Calculated properties

monoclinic Au2Pd8Te (space group C2/m, #12), (100) facet, film thickness 20.6 Å by HSE12s → work function 5.1 eV
Ta2WMn (space group Pmma), (100) surface, 8.9 Å film by hybrid DFT (HSE06) → work function 4.8 eV